{"compound": "a Si dangling bond (backed by three O) near the interface of SiO2 on Si(001) (model 2)", "system": "2.6 Å into the amorphous SiO2 from interface 1, total charge 0, reaction: among the atoms of Si• + HCl, a step that breaks H-Cl and Si-H and forms Si-H and Si-Cl", "method": "HISS", "remark": "one path at one site in one model; the dangling bond's spin starts on another atom; not checked against measurements", "energy of the initial state relative to the neutral dangling bond alone and HCl in the gas [eV]": -0.37, "energy of the final state relative to the neutral dangling bond alone and HCl in the gas [eV]": -0.13, "reaction energy from separated reactants to separated products [eV]": -0.14}
{"compound": "Ga dangling bond back-bonded to three N atoms near the Al2O3/Al0.25Ga0.75N(0001) interface", "system": "0.9 Å into the Al0.25Ga0.75N from interface 1, the Ga face, (0001), of Al0.25Ga0.75N against Al2O3, total charge 0, reaction: Ga• + HCl → Ga-Cl + H", "method": "RPBE", "remark": "one path at one site in one model; the released atom ends up bonded, not free; not checked against measurements", "energy of the initial state relative to the neutral dangling bond alone and HCl in the gas [eV]": 3.07, "energy of the transition state relative to the neutral dangling bond alone and HCl in the gas [eV]": 3.13, "energy of the final state relative to the neutral dangling bond alone and HCl in the gas [eV]": 2.74, "reaction energy from separated reactants to separated products [eV]": 2.47}